DFT results

Formula; Space group; Case; Theory; Remark; Ground-state q_Bader(Be) [e]
beta-Ga2O3; C2/m; Be on Ga's site next to a vacancy of O, charge -1, on the O site with 3 Ga at 1.84 to 1.94 Å and the Ga site with 6 O at 1.94 to 2.07 Å, atom: Be with 3 O at 1.58 to 1.61 Å, part of the defect; DFT-r2SCAN; the vacancy's electrons may be shared out unevenly; 1.73